First-principles data

When a free-standing (111) slab of monoclinic (P21/c) ZrO2 with 5 cation layers (49 Å² surface cell, 1 H2O added to each of the top and bottom faces) is calculated with r2SCAN+rVV10 (remark: not checked against measurements), the tensile surface stress along the 7.33 Å in-plane lattice vector (compression negative) is 4.09 N/m, the surface stress σs perpendicular to the 7.33 Å cell vector (negative if compressive) is 1.22 N/m and the shear surface stress abs(f12) (axis 1 along the 7.33 Å lattice vector) is 0.75 N/m.